DFT results

formula & symmetry & method & compression modulus [GPa] \\
\hline
VRh$_2$Ir & Ama2, #40 & PET-OMat-S (machine-learned potential) & 267 \\
CsSbS$_2$ & R$\bar{3}$m, #166 & MACE-MPA-0 (machine-learned potential) & 39 \\
Ge$_3$C & P$\bar{4}$m2, #115 & PET-OMAD-S (machine-learned potential) & 103 \\
Ti$_4$NiPd & P4/mmm, #123 & DFT-PBEsol & 155 \\
SrPtH$_4$ & Immm, #71 & SevenNet-0 (machine-learned potential) & 36 \\
In$_6$GaSb$_7$ & R3m, #160 & DFT-PBEsol & 44 \\
ReAlPb & I4mm, #107 & PET-OMat-S (machine-learned potential) & 115 \\
ZrNiCuAl & P6$_3$mc, #186 & EAM (force field) & 106 \\
NiZnSi & P4$_2$/mmc, #131 & SevenNet-0 (machine-learned potential) & 121 \\
NaAg$_3$Sr$_2$S$_4$ & Cm, #8 & DFT-PBEsol & 58 \\
Bi$_2$Pt & Fm$\bar{3}$m, #225 & DFT-r2SCAN & 94 \\
CaAg$_2$SiSTe$_3$ & Cm, #8 & DFT-PBEsol & 37 \\
NaLa2TaO6 & R3 & MACE-MPA-0+D3(BJ) (machine-learned potential) & 70 \\
HfVNi$_2$Ge$_4$ & P4mm, #99 & PET-OMat-S (machine-learned potential) & 138 \\
Zr$_4$AgAl$_3$ & I4/mmm, #139 & DFT-HSE06 & 107 \\
YCd$_2$SbO$_6$ & R3, #146 & DFT-PBEsol & 155 \\
Sc$_2$MoAlGa$_2$ & C2/m, #12 & DFT-HSE06 & 117 \\
BaMg & Pm$\bar{3}$m, #221 & DFT-r2SCAN & 17 \\
MgPtAs & F$\bar{4}$3m, #216 & DFT-PBEsol & 110 \\
Ni$_6$GeSi$_2$ & P$\bar{6}$2m, #189 & SevenNet-0 (machine-learned potential) & 183 \\
ScPtSn & P6$_3$mc, #186 & PET-MAD-S 1.6 (machine-learned potential) & 97 \\
VPd & Pmma, #51 & MACE-MPA-0 (machine-learned potential) & 154 \\
Y$_3$Si$_2$N$_3$O$_4$ & I$\bar{4}$m2, #119 & DFT-PBEsol & 224 \\
ordered Rb$_{0.5}$K$_{0.5}$H & R3m, #160 & SevenNet-0 (machine-learned potential) & 14 \\